We ran r²SCAN on NbSn2 (space group P6222) and found that its avg. Im ε_inter for λ from 800 to 2500 nm is 22. We ran r2SCAN shifted to the HSE06 gap on Ac3Ga5SnO14 (space group P321) and found that its lowest photon energy with direct absorption coefficient α_dir ≥ 1 μm⁻¹ is 4.98 eV, its theoretical excess of the optical onset over the energy gap is 0.12 eV, its lowest photon energy with direct absorption coefficient α_dir ≥ 10 μm⁻¹ is 5.73 eV, its direct absorption coefficient at 589 nm is 0.00 per μm and its maximum theoretical PV efficiency for a 0.5-micrometer-thick absorber (direct absorption only) is 0.0 %. When Ba2NiC2 (space group P-3m1) is calculated with r²SCAN, the principal component of the electric field gradient at the barium site is 9.05 ×10²¹ V/m², the EFG asymmetry parameter η at the Ba site is 0.00, the abs(CQ) for Ba is 51.6 MHz, the highest nuclear quadrupole resonance frequency of barium is 25.8 MHz, the principal component of the electric field gradient at the nickel site is -7.56 ×10²¹ V/m² and the EFG asymmetry parameter η at the Ni site is 0.00. When CaMg3Si3O10 (space group P-1) is calculated with r²SCAN, the volume is 10.6 Å^3/atom. We ran r²SCAN on the 119Sn Mössbauer parameters of Ag5Au4Sn (space group P-1) and found that its Sn Mössbauer isomer shift with respect to CaSnO3 or SnO2 is 2.10 mm/s, its Mössbauer quadrupole splitting of tin is -0.26 mm/s, its principal component of the electric field gradient at the tin site is 2.93 ×10²¹ V/m² and its EFG asymmetry parameter η at the Sn site is 0.70. We ran r2SCAN+rVV10 on K2TlNpBr6 (space group P21/c) and found that its hole effective mass mh* at 2° from [100] is 10 m_0 and its hole effective mass along b is 16 m_0. When CaPdAg4 (space group F-43m) is calculated with r²SCAN, the unscreened Drude plasma frequency ħω_p is 5.35 eV, the lowest volume plasmon energy Ep is 6.56 eV, the interband threshold energy Eib is 0.43 eV, the plasmonic FOM (−Re ε/Im ε) at 633 nm is 0.95, the percentage of solar radiation absorbed by an opaque slab is 30 % and the fraction of daylight transmitted by a 10-nm-thick film is 41 %. When LaPd2As2 (space group I4/mmm) is calculated with r²SCAN, the optical reflectivity R at 450 nm is 47 %, the optical reflectivity R at 550 nm is 50 %, the optical reflectivity R at 633 nm is 48 % and the optical reflectivity R at 650 nm is 49 %. We ran r²SCAN on Ti6TaRu5 (space group Immm) and found that its C11 is 329 GPa, its C12 is 134 GPa, its C13 is 172 GPa, its C22 is 357 GPa, its C23 is 141 GPa and its C33 is 323 GPa. We ran r²SCAN on Sc4Rh2Pd (space group R-3m) and found that its Drude plasma energy ħΩ_p is 4.08 eV, its Fermi-surface rms average of vF is 4.83 ×10⁵ m/s, its resistivity–mean free path product (ρλ) is 14.8 ×10⁻¹⁶ Ω m², its min. plasma freq. is 4.05 eV, its largest intraband plasma frequency is 4.13 eV and its resistivity scaling figure of merit ρλ for the best axis is 14.2 ×10⁻¹⁶ Ω m². When C12H16Br2CuN8 (space group C2/c) is calculated with r2SCAN+rVV10, the E(VB) − E(VB−1) in the spin channel of the valence-band maximum is 0.00 eV and the E_VBM − E_VBM(opposite spin) is 0.42 eV. When potassium hexaiodotechnetate(IV) (K2TcI6) (space group P21/c) is calculated with r2SCAN+rVV10, the magnitude of ms(Tc) with SOC is 2.35 μB. We ran r²SCAN on Ta2RhAl3 (space group P63/mmc) and found that its volume-normalized absorption cross section of a small nanosphere in water (400–700 nm) is 14 μm²/μm³ and its volume-normalized absorption cross section of a small nanosphere in water (700–1350 nm) is 4.7 μm²/μm³. When Fr2AgCl5 (space group I4mm) is calculated with HSE06, the theoretical energy band gap is 1.02 eV. We ran r2SCAN shifted to the HSE06 gap on NaBePO4 (space group I-4) and found that its lowest photon energy with direct absorption coefficient α_dir ≥ 1 μm⁻¹ is 8.84 eV, its theoretical excess of the optical onset over the energy gap is 1.05 eV, its lowest photon energy with direct absorption coefficient α_dir ≥ 10 μm⁻¹ is 9.33 eV, its direct absorption coefficient at 589 nm is 0.00 per μm and its maximum theoretical PV efficiency for a 0.5-micrometer-thick absorber (direct absorption only) is 0.0 %. When C8H24O12Si8 (space group R-3) is calculated with r2SCAN+rVV10, the ΔE_hull is 20 meV/atom, the cohesive energy per atom is 4.87 eV/atom and the mass density is 1.63 g/cc.